formula & symmetry & case & functional & remark & result \\
\hline
amorphous ternary oxide containing gallium and zinc in a mole ratio of 1 to 5 & - & Zn atom (neighbours O at 1.90, 1.93, 1.98 and 2.02 Å; nearest metal Zn at 2.73 Å; 4.25 Å from the defect) at an O vacancy (charge +1; the missing O was bonded to 1 Ga and 3 Zn; nearest metals Ga at 1.7 Å, Zn at 1.8 Å, Zn at 2.8 Å, Zn at 2.8 Å and Zn at 3.1 Å) & LAK on r²SCAN geometries & a learned potential made the glass; this form is never the stable one in HSE06 & atomic s spin population ρ$_s$ in the PAW sphere 0.004 electrons; p spin population ρ$_p$ inside the atom's PAW sphere 0.004 electrons; n$_d$↑ − n$_d$↓ in the atom's PAW sphere 0.002 electrons \\
dissociation of Rh(CH3C(CH2)CH3)Cl2* into RhCl2* and CH3C(CH2)CH3* on Al/Rh-terminated RhAl(110) & - & - & optB88-vdW//rev-vdW-DF2 & the same calculation in rev-vdW-DF2 missed its lab check; no saddle, as the path falls straight to the products & maximum energy along the proposed reaction path, relative to the adsorbed reactant 0.34 eV \\
isolated neutral Ne–Y atom pair & - & lowest electronic state found, spin-unrestricted & scalar-relativistic r²SCAN & - & expectation value of the total spin-squared operator S² at r = 1.1 Å 0.79; expectation value of the total spin-squared operator S² at r = 1.2 Å 0.77; expectation value of the total spin-squared operator S² at r = 1.3 Å 0.77; expectation value of the total spin-squared operator S² at r = 1.4 Å 0.77; expectation value of the total spin-squared operator S² at r = 1.5 Å 0.78; expectation value of the total spin-squared operator S² at r = 1.6 Å 0.79 \\
gaseous MoCl(CO)⁺ & - & quintet, cation of: carbonylchloromolybdenum & ωB97X-D3(BJ) & - & energy of zero-point vibrations 0.234 eV \\
amorphous Al2O3 & - & reaction Al-O + NH3 → Al-NH2 + H-O of one molecule with one Al-O bond, at one 1.88 Å bond picked for a low transition state, with the attacked Al bonded to 5 O, and the leaving O to 3 Al at angles of 94° and 131° to the bond & transition-state theory on r²SCAN+rVV10 & not checked against measurements; a learned potential made the glass; other bonds change too; the search is unsure in glasses with a metal; includes the molecule's move from another atom, where it may react more easily; the attacked bond doesn't fully break; no tunnelling or back reaction & log10 of the reaction rate constant k in s⁻¹ at 400 °C, starting from the molecular precursor state beside the bond 5.0; log10 of the reaction rate constant k in s⁻¹ at 900 °C, starting from the molecular precursor state beside the bond 8.6 \\
Ge(100)-(2×1), with one SH and one H on each dimer, and every SH on the same side of the row & - & Si atom (in C3H9Si; bonded to 3 C, and to S of the surface) of the adsorbed product of the step S-H* + SiMe3(NMe2) → S-SiMe3* + HNMe2, coverage 0.78 per nm² & PBEsol ΔSCF on r²SCAN+rVV10 geometries & not checked against measurements; the product may have lower forms & binding-energy shift ΔE$_B$ of the Si 2p3/2 level from that of Si bound to N and 3 C in gaseous (CH3)3SiN(CH3)2 -0.48 eV \\
H$_2$ adsorbate on the Rh(111) slab with a pre-existing adlayer of 2.5 Cp rings/nm² & - & 1.57 nm² cell & RPBE//rev-vdW-DF2 & the same calculation in rev-vdW-DF2 missed its lab check on clean surfaces; an adsorbed state may be short-lived & adsorption energy (negative values indicate binding) 0.12 eV \\
clean Si(100)-p(2×2) with buckled dimers & - & C atom (bonded to 3 H and C; C-C 1.53 Å; one of 2 alike) of intact adsorbed GaEt3, coverage 0.85 per nm² & r²SCAN+rVV10 & at best metastable, as a reacted form is lower & bond distance R(C–H) 1.10 Å; height above the topmost non-hydrogen atom of the adsorbate-free surface 1.9 Å \\
bare Ru(0001) slab & - & pentakis(dimethylamido)tantalum adsorbed on a full inhibitor layer of aniline (bound by aniline → C6H6N* + ½ H2; 1.9 per nm²), less one molecule per cell,, 1.57 nm² cell & transition-state theory on r²SCAN+rVV10 & not checked against measurements; with estimated vibrations & Arrhenius activation energy of molecular desorption at 250 °C 1.27 eV; log10(ν$_{des}$ / s⁻¹) for desorption of the intact molecule at 250 °C 19.6; 150 °C rate constant for desorption as the intact molecule, as log10(k/s⁻¹) 4.4; 250 °C rate constant for desorption as the intact molecule, as log10(k/s⁻¹) 7.4; 350 °C rate constant for desorption as the intact molecule, as log10(k/s⁻¹) 9.3 \\
the reaction cyclo[CH(O)CHCHCHCHCH]* → cyclo[CCHCH(O)CHCHCH]* + H* on Ir(111) & - & - & RPBE//rev-vdW-DF2 & - & energy barrier for the surface reaction from the adsorbed initial state 1.09 eV \\
Al & #225 & Si_Al at the 60° 1/2⟨110⟩ dislocation, Burgers vector 1/2⟨110⟩, line along ⟨110⟩, glide plane (111), one defect per 8.5 Å of line & r²SCAN on PBEsol geometries & this method missed its lab check & binding energy to the dislocation (positive = attractive) 0.20 eV \\
4H-SiC & - & Ti interstitial (Ti$_{i}$), 4H polytype, charge +3, spin 1/2, about Cs symmetry, nucleus: C with 4 Si at 1.84 to 1.89 Å, 3.92 Å from the atom with the most spin & HSE06 & - & isotropic ¹³C hyperfine coupling constant 10.9 MHz; b(¹³C) (where A∥ = a + 2b) 1.30 MHz; Voronoi atomic spin population ρ 0.011 electrons; s contribution to the site's PAW-sphere spin magnetisation 0.002 electrons; p contribution to the site's PAW-sphere spin magnetisation 0.006 electrons \\
reaction ZrHF(g) + e⁻ → ZrF(g) + H⁻(g) & - & - & B2GP-PLYP-D3(BJ)//ωB97X-D3(BJ) & not checked against measurements; a ground state's spin is unsure; spin-contaminated & thermodynamic threshold (T = 0 K) 2.39 eV \\
polar orthorhombic (Pca21) HfO2 with Y on 6.25% of the cation sites and Nb on 6.25% of the cation sites & - & (001) film at -2% biaxial strain, one quasi-random Hf28Y2Nb2O64 cell & r²SCAN+rVV10 & - & mean Bader charge on Y atoms 2.24 e; mean Bader charge on Hf atoms 2.72 e; mean Bader charge on Nb atoms 2.88 e; mean Bader charge on O atoms -1.35 e \\
Nb$_3$PbS$_6$ & #193 & r2SCAN structure & LAK + Boltzmann transport with a constant relaxation time & the same calculation in r2SCAN missed its lab check on Hall coefficients for a constant mean free path; so anisotropic that a polycrystal's value can lie far from the mean; numerically unsure, as it hardly conducts in one direction & ordinary R$_H$ at 295 K (H ∥ a, low-field limit, negative if electron-like) 5.22 ×10⁻¹⁰ m³/C; normal Hall coefficient at 295 K in a weak magnetic field parallel to c (negative for n-type conduction) 14.8 ×10⁻¹⁰ m³/C; ordinary Hall effect (OHE) coefficient averaged over orientations at 295 K (weak field, negative for electrons) 8.42 ×10⁻¹⁰ m³/C \\
amorphous AlOF & - & reaction Al* + 3 F* + SiCl4(g) → Al vacancy + AlF2Cl(g) + SiFCl3(g) at a top Al atom (originally bonded to 4 F and 2 O), in a rebuilt form of the surface, 1.39 nm² cell & r²SCAN+rVV10 & this method missed its lab check on which materials etch; one site of one small amorphous model & net reaction energy per atom removed 5.26 eV \\
α-quartz SiO$_2$ & - & B interstitial (B$_{i}$), charge +3, C2 symmetry, local vibrational mode: the 4th highest of 4, in a phonon gap & r2SCAN & may lie within the host's longitudinal optical band & fraction of the mode's kinetic energy localized on the defect's B atom 0.41; highest single-atom kinetic energy fraction of the mode among 3 O neighbors at 1.51 Å from the defect B atom 0.13; fraction of the mode's kinetic energy on an O atom 1.51 Å from the defect's B (2nd largest fraction among 3 such atoms) 0.13; fractional contribution to the mode kinetic energy from a Si atom in the neighbourhood of the defect 0.07; KE(O)/KE(mode) for O at 1.51 Å from defect B (3rd highest ratio of 3 such atoms) 0.03; modal KE fraction (O neighbour, 1.52 Å from defect B) 0.03 \\
dissociation of adsorbed PH$_2$ into PH* and H* on Si-terminated t-MoSi$_2$(112) (tetragonal) & - & - & r²SCAN+rVV10//rev-vdW-DF2 & not checked against measurements & Δ$_r$E for separately adsorbed species -0.56 eV \\
dissociation of adsorbed SiFI3 into adsorbed SiI3 and F on the Ni/Si-terminated NiSi(111) surface & - & - & RPBE//rev-vdW-DF2 & the path may rise further; only an estimate, as no saddle converged; further bonds break past the saddle; the reactant is unbound in this method, so this means little & energy barrier for the surface reaction from the adsorbed initial state 0.54 eV \\
SnO2 (P42/mnm) with Ge on 6.25% of the Sn sites (1.7×10²¹ cm⁻³) & - & periodic array of neutral dopants, at the undoped r2SCAN lattice, no spin-orbit coupling & LAK on r²SCAN geometries & the same calculation in HSE06 missed its lab check & calculated doping-induced band gap change between the host-like band edges -0.213 eV \\
β-Si$_3$N$_4$(0001) (NH$_2$: 6.0 nm⁻², NH: 6.0 nm⁻²) & - & etch step (*N)2(*NH)SnF + H2O(g) → (*N)2SnF(OH)···*NH2 (H2O adding across the Sn-N back bond (to *NH); Sn in place of the reacting Si atom), 1.50 nm² cell & transition-state theory on HSE06-D3(BJ)//r²SCAN+rVV10 & r2SCAN+rVV10 missed its lab check on barriers & base-10 logarithm of the reaction rate in s⁻¹ per unoccupied site, starting from the gaseous reactant at 1 Torr and 25 °C -1.4; base-10 logarithm of the reaction rate in s⁻¹ per unoccupied site, starting from the gaseous reactant at 1 Torr and 250 °C -0.2; base-10 logarithm of the reaction rate in s⁻¹ per unoccupied site, starting from the gaseous reactant at 1 Torr and 600 °C 0.6; base-10 logarithm of the first-order rate constant in s⁻¹ for reaction of the adsorbed reactant at 25 °C 4.6; base-10 logarithm of the first-order rate constant in s⁻¹ for reaction of the adsorbed reactant at 250 °C 8.3; base-10 logarithm of the first-order rate constant in s⁻¹ for reaction of the adsorbed reactant at 600 °C 10.3 \\
surface reaction PF$_2$O_ads → PF$_2$_ads + O_ads on single-crystal Co(0001) & - & - & harmonic transition-state theory on RPBE//rev-vdW-DF2 & - & log10 of the forward rate constant in s⁻¹ at 200 °C -0.1; log10 of the forward rate constant in s⁻¹ at 300 °C 2.1; log10 of the forward rate constant in s⁻¹ at 400 °C 3.7; log10 of the backward rate constant in site⁻¹ s⁻¹ at 300 °C and unit coverages 4.1 \\
clean GaAs(001)-β2(2×4) & - & reaction In(CH3)3(g) → In(CH3)2* + CH3* (dissociative adsorption) at the two atoms of one dimer (bare As and bare As), the dimer is a top one, 2.55 nm² cell & r²SCAN+rVV10 & - & formed In-As bond length in the final state (FS) 2.67 Å; formed C-As bond length in the final state (FS) 1.97 Å \\
antipolar o-ZrO$_2$ (Pbca) with 3.12% Ba cation substitution compensated by 1.56% vacancies on the O sublattice & - & stress-free, one quasi-random Zr31BaO63 cell & HSE06 on r²SCAN+rVV10 geometries & not checked against measurements & energy of the highest filled state with respect to the polar Pca2_1 phase's, with the anions as the alignment reference -0.10 eV; conduction-band offset relative to the polar Pca21 phase (anion-aligned) -0.03 eV \\
an O vacancy near the interface of amorphous SiO2 on amorphous InGaZnO4 & - & 6.4 Å into the amorphous InGaZnO4 from interface 1, total charge +1, reaction: H in the O vacancy → the vacancy + H on a nearby anion & r²SCAN + harmonic transition-state theory & one path at one site in one model; only H's modes are counted; no tunnelling; not checked against measurements & forward H/D kinetic isotope effect at 125 °C 1.8; forward H/D kinetic isotope effect at 400 °C 1.6; k$_r$,H/k$_r$,D at 125 °C 5.3; k$_r$,H/k$_r$,D at 400 °C 2.8 \\
ZrO$_2$ with the monoclinic P21/c structure, Gd acceptors on 18.8% of the cation sublattice, O-site vacancies (4.69%) providing charge compensation & - & stress-free, one quasi-random Zr26Gd6O61 cell & r²SCAN+rVV10 & - & ECN of Gd 6.6; mean interatomic distance from Gd to its bonded neighbors 2.314 Å; ECN of Zr 6.4; mean interatomic distance from Zr to its bonded neighbors 2.133 Å; ECN of O 3.3; mean interatomic distance from O to its bonded neighbors 2.155 Å \\
atomic O adsorbed on bare C54-TiSi2(001) & - & coverage 0.64 per nm² & rev-vdW-DF2 & the thin slab distorts; the surface is metastable, as it has a lower form & minimum O-Ti distance between adsorbate O and surface Ti 1.88 Å \\
Cu(111) (clean surface) & - & C atom (bonded to 3 F and C) of intact adsorbed CF3COOH, coverage 1.14 per nm² & RPBE ΔSCF on r²SCAN+rVV10 geometries & its lab check passed, but had no case like this; a charge-transfer final state, so the main line may lie higher & C 1s XPS peak position on a Fermi-referenced binding-energy scale calibrated with one measured line 292.14 eV \\
amorphous In-Ga-Zn oxide (In:Ga:Zn = 1:1:4) & - & O atom (bonded to 4 Zn; 3.17 Å from the defect) at an O vacancy holding two H (charge +2; as one H on metal and a hydroxyl; the missing O was bonded to 2 Ga and 1 Zn; nearest metals Ga at 1.8 Å, Zn at 1.9 Å, Ga at 2.0 Å, Ga at 3.2 Å and Ga at 3.4 Å) & r2SCAN & such values missed their lab check; a learned potential made the glass & C_Q (e²qQ/h) of ¹⁷O -2.65 MHz; quadrupolar asymmetry parameter η$_Q$ 0.45 \\
monoclinic HfO$_2$ & #14 & vacancy–Si complex (V$_{Hf}$–Si$_{Hf}$), charge -3, spin 1/2, about C1 symmetry, nucleus: O with 4 Hf at 2.13 to 2.24 Å, 2.75 Å from the atom with the most spin & HSE06 & - & p contribution to the site's PAW-sphere spin magnetisation 0.014 electrons \\
gas-phase dissociation SnMe3(iPr) → SnMe2(iPr) + CH3 & - & - & B2GP-PLYP-D3(BJ)//ωB97X-D3(BJ) & not checked against measurements & bond dissociation energy at 0 K 2.91 eV \\
O vacancy in the vicinity of the a-Al$_2$O$_3$/a-ZrO$_2$ interface & - & 5.4 Å into the amorphous ZrO2 from interface 1, at a site bonded to 3 Zr, Fermi level at the VBM of amorphous ZrO2, against O2 molecules & r2SCAN & one site in one model; not checked against measurements & formation energy, charge state +1 2.69 eV; formation energy, charge state 0 6.03 eV \\